When an In atom (neighbours O at 2.09, 2.14, 2.19, 2.19, 2.29 and 2.32 Å; nearest metal Zn at 2.93 Å) in InGaZnO4 (amorphous, quench rate = 3 K/ps) (sample 5, generated by quenching, no defect introduced) is calculated with HSE06 ΔSCF on r²SCAN geometries (remark: not checked against measurements; a learned potential made the glass), the core-level In 3d binding-energy shift (relative to its element's mean in the defect-free film) is -0.08 eV.
When an In atom (with a share of the trapped electrons; neighbours O at 2.23, 2.23, 2.24 and 2.38 Å; nearest metal In at 2.81 Å; 4.25 Å from the defect) at interstitial H (charge -1; as a hydroxyl; nearest metals Zn at 2.3 Å, Ga at 2.5 Å, In at 2.7 Å, In at 2.7 Å and In at 2.7 Å) in a-InGaZnO (In:Ga:Zn = 3:2:1) is calculated with r²SCAN ΔSCF (remark: not checked against measurements; a learned potential made the glass; it may ionize in a larger cell; metals trap two of the electrons, and in HSE06 such forms are almost never as stable as charge +1; includes a lasting rearrangement of the glass; without the cell's charged background, about 0.2 eV higher per unit of positive charge), the core-level In 3d binding-energy shift (relative to its element's mean in the defect-free film) is -0.19 eV.
We ran r²SCAN ΔSCF on an In atom (with a share of the trapped electrons; neighbours O at 2.11, 2.15 and 2.17 Å; nearest metal In at 2.71 Å; 2.01 Å from the defect) at an O vacancy holding one H (charge -1; as H on metal; the missing O was bonded to 2 In and 1 Ga; nearest metals In at 2.0 Å, In at 2.0 Å, In at 3.4 Å, In at 3.4 Å and In at 3.5 Å) in amorphous In-Ga oxide (In:Ga = 3:1) (remark: not checked against measurements; a learned potential made the glass; metals trap two of the electrons, and in HSE06 such forms are almost never as stable as charge +1; without the cell's charged background, about 0.2 eV higher per unit of positive charge) and found that its core-level In 3d binding-energy shift (relative to its element's mean in the defect-free film) is -0.13 eV.
When an In atom (with a share of the trapped electrons; neighbours O at 2.15, 2.18, 2.27, 2.31 and 2.39 Å; nearest metal In at 2.83 Å; 2.74 Å from the defect) at interstitial H (charge -1; as a hydroxyl; nearest metals Ga at 2.4 Å, In at 2.6 Å, In at 2.7 Å, In at 3.2 Å and In at 3.2 Å) in a-InGaZnO (In:Ga:Zn = 2:2:1) is calculated with LAK ΔSCF on r²SCAN geometries (remark: not checked against measurements; a learned potential made the glass; metals trap two of the electrons, and in HSE06 such forms are almost never as stable as charge +1; includes a lasting rearrangement of the glass; without the cell's charged background, about 0.2 eV higher per unit of positive charge), the core-level In 3d binding-energy shift (relative to its element's mean in the defect-free film) is -0.42 eV.